Calculated properties

gas-phase dissociative ionization e⁻ + Sc(SiMe3)Cl2 → Sc(SiMe3)Cl + Cl⁺ + 2 e⁻
functional: B2GP-PLYP-D3(BJ)//ωB97X-D3(BJ)
remark: not checked against measurements
thermochemical threshold energy at 0 K: 18.21 eV

diffusion of the Sc self-interstitial in bulk Al3Sc
functional: RPBE+D4
remark: the same calculation in r2SCAN missed its lab check; the defect's lowest form includes an antisite, and might come apart; a path might leave an antisite behind
migration barrier: 0.80 eV